Computed values

| formula | case | functional | remark | stable charge state at the VBM of Al0.25Ga0.75N [e] | stable defect charge state at E_F = E_C of Al0.25Ga0.75N [e] |
|---|---|---|---|---|---|
| near-interface O vacancy in Al2O3/Al0.25Ga0.75N(0001) | 3.6 Å into amorphous Al2O3 from interface 1 (Ga face, (0001), of Al0.25Ga0.75N), site bonded to 3 Al | HSE06 | one site in one model; shallow levels aren't counted; includes a wider rearrangement of the stack; a lower structure may be missing | 2 | 0.00 |
| •N≡Al2Ga center near the Si3N4 interface with polar Al0.25Ga0.75N surfaces | interface 2 (Si3N4 on N-polar Al0.25Ga0.75N(000-1)), 1.0 Å into the Al0.25Ga0.75N | TASK | one site in one model; shallow levels aren't counted | 0.00 | -1 |